Simulation summary

Al6VGaO12 (R3); AM05 (remark: doubtful: it includes the strain energy of another functional's geometry); energy of mixing from Al3GaO6 and Al3VO6 in the R-3 structure: 23.51 meV/atom